Q: What does r2SCAN give for NbRuAs (P-62m)?
A: The ρλ product along the least favorable axis is 28.5 ×10⁻¹⁶ Ω m² and the spin polarisation of the current is 15 %.

Task: estimate the r2SCAN result for La<sub>2</sub>GeSi (Amm2).
Answer: plasma energy 2.88 eV, Fermi velocity v<sub>F</sub> (rms) 3.57 ×10⁵ m/s, ρ<sub>0λ</sub> product 22.0 ×10⁻¹⁶ Ω m², ω<sub>p</sub>,min 2.48 eV, ħω_p (max) 3.29 eV and figure of merit ρλ along the optimal transport axis 17.8 ×10⁻¹⁶ Ω m²